First-principles data

(0001)-oriented D019 Mg3Sn surface, 10.3 Å slab | DFT-PBE | computed E_gap 0.00 eV
3C-silicon carbide | HSE03 | computed E_gap 2.05 eV; vs experiment: band gap = 2.42 eV (zincblende, 300 K, indirect)
CuZnCdScS4 (space group I-4, #82) | DFT-PBEsol | computed E_gap 1.67 eV
Rb2Cu2Ti2PN3 (space group Fmm2, #42) | rev-vdW-DF2+U | computed E_gap 0.73 eV